Simulation summary

According to r2SCAN meta-GGA, CsOs(PO₄)₂ in P3̄, No. 147 has an energy offset ΔE to the next same-spin valence band of 0.34 eV. According to r2SCAN+rVV10, HgAlTe2 in I4/mcm has a calculated energy gap including spin-orbit interaction of 0.00 eV. At the r2SCAN+rVV10 level, RbNp₂Cl₈ in P1̄, No. 2 shows a spontaneous magnetization of 0.29 T and a spin polarisation at the Fermi level of 100 %. According to r2SCAN meta-GGA, Sr₅Pd₂In in I4/mcm, No. 140 has a C11 of 44.3 GPa, a C12 of 27.6 GPa, a C13 of 19.7 GPa, a C33 of 45.9 GPa, a C44 of 19.3 GPa and a C66 of 21.1 GPa.